Simulation summary

* c-In2O3, pair made of molybdenum on the indium site and a vacancy on the indium sublattice (MoIn–VIn), charge +1, spin 1/2, on the In site with 6 O at a mean 2.18 Å and the In site with 6 O at a mean 2.19 Å, about C1 symmetry, nucleus: In with 6 O at 2.07 to 2.30 Å, 2.3 Å from the atom with the most spin: DD-PBE0 on HSE06 geometries (remark: this charge is never the stable one; the isotropic part lacks core polarization) isotropic part of the ¹¹⁵In hyperfine interaction -146 MHz, axial hyperfine parameter b for indium-115 (with A∥ = a + 2b) -1.89 MHz
* ZnGaInO4 (space group P2/m), pair made of nitrogen on the oxygen site and nitrogen on the oxygen site (NO–NO), Ga and Zn ordered in rows, charge -1, spin 1/2, on the O site with 2 Ga and 2 Zn at a mean 2.03 Å and the O site with 2 Ga and 2 Zn at a mean 2.03 Å, about C1 symmetry, nucleus: In with 6 O at 2.15 to 2.22 Å, 3.23 Å from the atom with the most spin: hybrid DFT (HSE06) (remark: the isotropic part lacks core polarization) isotropic part of the ¹¹⁵In hyperfine interaction -25.9 MHz, axial hyperfine parameter b for indium-115 (with A∥ = a + 2b) -0.25 MHz
* ZB InP, pair made of oxygen on the phosphorus site and silicon on the indium site (OP–SiIn), charge +1, spin 1/2, about Cs symmetry, nucleus: In with 1 O at 2.27 Å and 3 P at 2.55 to 2.65 Å, 4.02 Å from the atom with the most spin: r2SCAN on HSE06 geometries (remark: this charge is never the stable one; the isotropic part lacks core polarization; in a test radical the isotropic part was over 25% off the all-electron value) isotropic part of the ¹¹⁵In hyperfine interaction 149 MHz, axial hyperfine parameter b for indium-115 (with A∥ = a + 2b) 10.9 MHz